Calculated properties

formula  space group  system  method  result  experiment
InTi<sub>3</sub>O  Cmcm  at p = 9 GPa  r²SCAN  cell length a 3.009 Å; cell parameter along the b axis 10.86 Å; c lattice constant 8.637 Å; ρ<sub>calc</sub> 6.458 g/cm^3; average nearest-neighbor distance 2.198 Å; shortest O–neighbor distance in the first coordination shell 2.030 Å  -
Ni7Au2  P-31m  -  PBEsol  cell length a 4.497 Å; c lattice constant 6.188 Å; ρ<sub>calc</sub> 12.33 g/cm^3; average nearest-neighbor distance 2.461 Å  -
Cu<sub>3</sub>Y<sub>3</sub>CdMg<sub>2</sub>  Amm2  biaxial ε<sub>∥</sub> = -1.5%, (001) plane  r²SCAN  cell length a 3.887 Å; cell parameter along the b axis 12.70 Å; c lattice constant 7.557 Å; ρ<sub>calc</sub> 5.504 g/cm^3; average nearest-neighbor distance 2.794 Å; shortest Y–neighbor distance in the first coordination shell 2.952 Å  -
rutile-type RuO<sub>2</sub>  -  biaxial ε<sub>∥</sub> = +1%, (110) plane  r²SCAN  cell length a 4.495 Å; c lattice constant 3.144 Å; ρ<sub>calc</sub> 6.958 g/cm^3; average nearest-neighbor distance 1.944 Å; shortest Ru–neighbor distance in the first coordination shell 1.932 Å; largest Ru–ligand distance in the first coordination shell 2.005 Å  unstrained RuO2 (tetragonal, P42/mnm): a = 4.51, c = 3.11 Å, density 6.97 g/cm³ (relative density)
BiSc<sub>4</sub>Se<sub>3</sub>  Pmmm  uniaxial [010] strain of -1.2%  r²SCAN  cell length a 3.958 Å; cell parameter along the b axis 5.565 Å; c lattice constant 7.960 Å; ρ<sub>calc</sub> 5.926 g/cm^3; average nearest-neighbor distance 2.745 Å; shortest Bi–neighbor distance in the first coordination shell 2.782 Å  -
Ir<sub>6</sub>MoNb  P-6m2  uniaxial [1-100] strain of +2.4%  r²SCAN  cell length a 5.626 Å; c lattice constant 4.399 Å; ρ<sub>calc</sub> 18.76 g/cm^3; average nearest-neighbor distance 2.715 Å; shortest Ir–neighbor distance in the first coordination shell 2.699 Å; largest Ir–ligand distance in the first coordination shell 2.875 Å  -
C<sub>16</sub>H<sub>6</sub>N<sub>4</sub>O<sub>4</sub>  P2<sub>1</sub>  at p = 3 GPa  r2SCAN+D3(BJ)  cell length a 3.471 Å; cell parameter along the b axis 8.302 Å; c lattice constant 19.39 Å; ρ<sub>calc</sub> 1.898 g/cm^3; average nearest-neighbor distance 1.202 Å; shortest O–neighbor distance in the first coordination shell 1.220 Å  -
BiCuRb<sub>5</sub>Sb  R3m  -  HSE06  cell length a 6.275 Å; c lattice constant 29.37 Å; ρ<sub>calc</sub> 4.087 g/cm^3; average nearest-neighbor distance 3.303 Å  -